{"formula": "Zr6ZnBiSb", "sg": "P-6", "xc": "GGA-PBEsol", "formation energy per atom [eV per atom]": -0.5}